Computed values

When Ca2Cu2AsSb (#51) is calculated with DFT-PBEsol, the ΔE vs. P-6m2 order is -7.528 meV per atom.
We ran BEEF-vdW on AgAuIn4 (Amm2) (remark: doubtful: it includes the strain energy of another functional's geometry) and found that its ΔE vs. P-6m2 order is -2.512 meV per atom.